DFT results

Pb3S2Se (Imm2) was studied in WC, where its mean electron effective mass equals 0.15 electron masses.
Within PBE, HfSnSi2O8 (Cm) is found to have a mean electron effective mass of 0.49 electron masses.